DFT results

crystal; symmetry; method; result
PdHBr4; C2/c; r²SCAN+rVV10; "average volume of palladium atoms by Bader partitioning 15.3 Å³; average volume of hydrogen atoms by Bader partitioning 3.8 Å³; average volume of bromine atoms by Bader partitioning 33.1 Å³"
lanthanum yttriate; Ibca; r²SCAN; splitting of the top two valence bands 0.00 eV
SrCaSiS4; P21/m; r²SCAN; ΔE_f -1.78 eV atom⁻¹
C3H5F5N2Ti; P-1; r²SCAN+rVV10; "E above hull 114 meV per atom; E_coh 4.84 eV atom⁻¹; crystal density 2.16 g/cc"
LiCaCeCl6; P-31c; r²SCAN+U; Ce magnetic moment 0.99 Bohr magnetons
Rb2AmTe3O12; R-3m; HSE06; calculated bandgap energy 3.20 eV
CuZrSnS4; Imma; r²SCAN; density of electronic states at ε_F 0.30 per eV per atom
BaThSb2; R-3m; r²SCAN+rVV10; "absolute value of eQV_zz/h at the thorium nucleus 148 MHz; position of the highest-frequency peak in the thorium NQR spectrum 44.3 MHz; V_zz at the Sb nucleus 0.76 ×10²¹ V/m²; η_Q(Sb) 0.00; absolute value of eQV_zz/h at the antimony nucleus 9.95 MHz; position of the highest-frequency peak in the antimony NQR spectrum 2.98 MHz"
Sc4SnSiN; Cmcm; r²SCAN; volume 19.3 A^3/atom
Li4RaAs2; R-3m; r²SCAN; effective mass of electrons 0.41 m_0
SrMgAu2; Pnma; r²SCAN; calculated bandgap energy 0.00 eV
WSF4; Pca21; HSE06; calculated bandgap energy 4.19 eV
BaMg3Pd2; Cmcm; r²SCAN; "ε_2^inter(3 eV) 6.7; ε_2^inter(5 eV) 3.3"
K2NpBr2Cl4; C2/m; r²SCAN+rVV10; "E above hull 12 meV per atom; E_coh 3.80 eV atom⁻¹; crystal density 3.65 g/cc; formation energy with SOC -2.138 eV atom⁻¹"
Bi3IrO7; P-1; r²SCAN; "Bi 6s electron count per atom (filled states) 1.7; E_F-referenced center of mass of the occupied Bi 6s partial DOS -9.05 eV; Bi 6p electron count per atom (filled states) 1.3; E_F-referenced center of mass of the occupied Bi 6p partial DOS -4.45 eV; Ir 5d electron count per atom (filled states) 6.4; E_F-referenced center of mass of the occupied Ir 5d partial DOS -4.02 eV"
C10H12AgF4N2NbO3; Cmme; r²SCAN+rVV10; volume 10.6 A^3/atom